When orthorhombic GeSc2Se2Te2 (Imm2) is calculated with r²SCAN, the crystal density is 5.137 g/cc, the nearest-neighbor distance averaged over all atoms is 2.700 Å, the length of lattice vector a is 5.686 Å, the unit-cell edge length b is 5.750 Å, the c-axis length is 11.38 Å and the average first-shell bond length around the Sc site is 2.818 Å. When monoclinic antimony(III) sulfide (C2/m) is calculated with PBE+D3(BJ), the crystal density is 4.733 g/cc, the nearest-neighbor distance averaged over all atoms is 2.514 Å, the length of lattice vector a is 14.01 Å, the unit-cell edge length b is 3.796 Å, the c-axis length is 9.006 Å and the conventional unit-cell parameter β is 95.67 °. Experiment gives Sb2S3 (black, Pnma) a density of 4.6 g/cm³ (298 K). When tetragonal ZnCdTe2 (I4/mcm) is calculated with GGA-PBEsol, the crystal density is 7.275 g/cc, the nearest-neighbor distance averaged over all atoms is 2.936 Å, the length of lattice vector a is 7.361 Å, the c-axis length is 7.296 Å and the mean distance d_avg of the 4 nearest atoms from the Cd site is 2.847 Å. When InScO3 (R3m) is calculated with GGA-PBEsol, the crystal density is 5.393 g/cc, the nearest-neighbor distance averaged over all atoms is 2.081 Å, the length of lattice vector a is 3.424 Å, the c-axis length is 18.90 Å and the mean distance d_avg of the 5 nearest atoms from the Sc site is 2.033 Å. We ran GGA-PBE on monoclinic In8As5Sb3 (Pm) and found that its crystal density is 5.353 g/cc, its nearest-neighbor distance averaged over all atoms is 2.714 Å, its length of lattice vector a is 9.013 Å, its unit-cell edge length b is 4.499 Å, its c-axis length is 12.69 Å and its conventional unit-cell parameter β is 90.06 °. We ran GGA-PBEsol on hexagonal PdCo (P-6m2) and found that its crystal density is 10.78 g/cc, its nearest-neighbor distance averaged over all atoms is 2.596 Å, its length of lattice vector a is 2.647 Å, its c-axis length is 4.198 Å and its mean distance d_avg of the 12 nearest atoms from the Co site is 2.622 Å. When Sc2CuSnN4 (P-6m2) is calculated with GGA-PBEsol, the crystal density is 5.197 g/cc, the nearest-neighbor distance averaged over all atoms is 2.059 Å, the length of lattice vector a is 3.517 Å, the c-axis length is 9.791 Å and the mean distance d_avg of the 5 nearest atoms from the Sn site is 2.140 Å. When tetragonal Zr2TiSiO8 (I-4) is calculated with GGA-PBEsol, the crystal density is 5.226 g/cc, the nearest-neighbor distance averaged over all atoms is 1.819 Å, the length of lattice vector a is 4.854 Å, the c-axis length is 10.42 Å and the mean distance d_avg of the 4 nearest atoms from the Ti site is 1.845 Å.